First-principles data

Task: estimate the ωB97M-V//ωB97X-D3(BJ) result for gaseous VO(OiPr)⁻ (quartet, anion of: isopropoxooxovanadium) (remark: the doublet is spin-contaminated, so the true gap may differ much).
Answer: ΔE_elec (doublet − quartet) 0.33 eV

Task: estimate the PBE0-D3(BJ)//ωB97X-D3(BJ) result for gaseous Ir(acac)⁻ (quartet, anion of: (acetylacetonato)iridium) (remark: a ground state's spin is unsure).
Answer: ΔE_elec (doublet − quartet) 0.05 eV

Task: estimate the PBE0-D3(BJ)//ωB97X-D3(BJ) result for gaseous Nb(O)Me⁻ (quartet, anion of: methyloxoniobium) (remark: the doublet is spin-contaminated, so the true gap may differ much; a ground state's spin is unsure).
Answer: ΔE_elec (doublet − quartet) 0.09 eV

Q: What does r²SCAN-D4//ωB97X-D3(BJ) give for gaseous W(CO)2⁺ (quartet, cation of: dicarbonyltungsten) (remark: the doublet is spin-contaminated, so the true gap may differ much; a ground state's spin is unsure)?
A: The ΔE_elec (doublet − quartet) is 0.48 eV.

Task: estimate the B2GP-PLYP-D3(BJ)//ωB97X-D3(BJ) result for gaseous RuCl3(NH2)⁻ (quartet, anion of: amidotrichlororuthenium) (remark: a ground state's spin is unsure).
Answer: ΔE_elec (doublet − quartet) 0.10 eV

Q: What does PBE0-D3(BJ)//ωB97X-D3(BJ) give for gaseous Mo(OMe)4⁻ (quartet, anion of: tetramethoxomolybdenum) (remark: a ground state's spin is unsure)?
A: The ΔE_elec (doublet − quartet) is 0.26 eV.

Q: What does ωB97M-V//ωB97X-D3(BJ) give for gaseous ReO (name: rhenium monoxide) (remark: the doublet is spin-contaminated, so the true gap may differ much; a ground state's spin is unsure; lacks the spin-orbit correction)?
A: The ΔE_elec (doublet − quartet) is 0.09 eV.

Q: What does ωB97M-V//ωB97X-D3(BJ) give for gaseous RuOCl (name: chlorooxoruthenium) (remark: a ground state's spin is unsure)?
A: The ΔE_elec (doublet − quartet) is -0.06 eV.

Task: estimate the ωB97M-V//ωB97X-D3(BJ) result for gaseous NbF2Cl⁻ (quartet, anion of: chlorodifluoroniobium) (remark: a ground state's spin is unsure).
Answer: ΔE_elec (doublet − quartet) 0.07 eV

Q: What does B2GP-PLYP-D3(BJ)//ωB97X-D3(BJ) give for gaseous MoCpF⁺ (quartet, cation of: (cyclopentadienyl)fluoromolybdenum) (remark: the doublet is spin-contaminated, so the true gap may differ much)?
A: The ΔE_elec (doublet − quartet) is 0.35 eV.

Task: estimate the ωB97M-V//ωB97X-D3(BJ) result for gaseous RuF2⁺ (quartet, cation of: ruthenium difluoride) (remark: the doublet is spin-contaminated, so the true gap may differ much).
Answer: ΔE_elec (doublet − quartet) 0.31 eV

Q: What does PBE0-D3(BJ)//ωB97X-D3(BJ) give for gaseous MoCpH2 (name: (cyclopentadienyl)dihydridomolybdenum)?
A: The ΔE_elec (doublet − quartet) is 0.23 eV.